Computed values

With r²SCAN+rVV10, we obtain for the band of the Si-O stretch of O bonded to Si and Zr (mixed with the Zr-O stretch of O bonded to Si and Zr; one mode per cell) at the reacting site after the step O-SiMe3* + ZrCl4 → O-ZrCl3* + SiMe3Cl (earlier: SiMe3(NMe2) binds at O-H and loses NMe2 as HNMe2) on α-cristobalite SiO2(101) with 4.9 single silanols per nm² (1.6 nm² cell) (remark: such values missed their lab check in r2SCAN+rVV10; the product may have lower forms) a ν̃_harm of 1008 cm^-1 and a harmonic wavenumber after deuteration (H → D) of 1010 cm^-1.
With rev-vdW-DF2, we obtain for the band of the Mo-O stretch of O bonded to Mo and Si (mixed with the Si-O stretch of O bonded to Mo and Si; one mode per cell) at the reacting site before the step O-H* + O-MoO2Cl* → (O)2MoO2* + HCl (earlier: MoO2Cl2 binds at O-H and loses Cl as HCl) on Si(100)-(2×1), with one OH and one H on each dimer, and every OH on the same side of the row (1.2 nm² cell) a ν̃_harm of 836 cm^-1.
Calculations on the band of the torsion of CH3 bonded to Si (mixed with the skeletal bend at OH bonded to two Al; skeletal bend at Al bonded to six O; 4 modes per cell) at the reacting site before the step O-SiMe3* + AlMe3 → O-AlMe2* + SiMe4 (earlier: SiMe3(NMe2) binds at O-H and loses NMe2 as HNMe2) on hydroxylated α-Al2O3(0001) slab bearing 15.3 bridging OH per square nanometer of surface (1.4 nm² surface cell) with PBEsol (remark: such values missed their lab check in r2SCAN+rVV10; less sure, as it couples to atoms that were held) yield a mean harmonic wavenumber weighted by IR intensity of 329 cm^-1.
With r2SCAN, we obtain for Be on Si's site in 4H-SiC in P63mc (4H polytype, charge 0, C1 symmetry, local vibrational mode: the highest of 2, mainly a stretch of C-Be, in a phonon gap) (remark: its lab check passed, but had no case like this; the ground state's spin is unsure) a ν_harm of 720 cm^-1 and a harmonic LVM frequency ω with ¹³C instead of ¹²C at one C neighbor 1.78 Å from the defect Be atom of 704 cm^-1.
Calculations on Mn_Ga–Be_i in Ga1 N1 (charge +1, Cs symmetry, local vibrational mode: the 3rd highest of 7, mostly of atoms other than the defect's Be, in a phonon gap) with RPBE at r²SCAN's lattice (remark: its lab check passed, but had no case like this) yield a ν_harm of 500 cm^-1.
Calculations on the band of the symmetric N-C stretch of CH3 bonded to N (one mode per cell) at the reacting site after the step SiMe3(NMe2) → SiMe3* + NMe2* on pristine Mo(110) (1.1 nm² surface cell) with r²SCAN+rVV10 (remark: such values missed their lab check in r2SCAN+rVV10; the product may have lower forms) yield a ν̃_harm of 918 cm^-1 and a harmonic wavenumber after deuteration (H → D) of 793 cm^-1.
Calculations on Vac_P–H_i in Ga1 P1 (charge +2, C3v symmetry, local vibrational mode: the highest of 2, mainly a stretch of Ga-H) with r2SCAN yield a ν_harm of 1551 cm^-1, a vibrational wavenumber in the harmonic approximation using a cell with 64 sites and a single k point of 1542 cm^-1 and a harmonic wavenumber with deuterium substituted for the hydrogen atom of the defect of 1104 cm^-1.
Calculations on P on Ge's site next to interstitial O in zinc-blende SiGe in F-43m (an ordered alloy, charge -1, C2v symmetry, local vibrational mode: the highest of 8, an asymmetric Si-O-Si stretch) with HSE06 at r²SCAN's lattice yield a vibrational wavenumber in the harmonic approximation using a cell with 64 sites and a single k point of 726 cm^-1.